Simulation summary

tetragonal Au2 Sn1 Y2 (space group P4/mbm) by DFT (r2SCAN) -> cell volume per atom 23.4 A^3/atom
monoclinic Ag2 Cs1 F8 Hf1 (space group C2/m) by DFT (r2SCAN) -> cell volume per atom 18.8 A^3/atom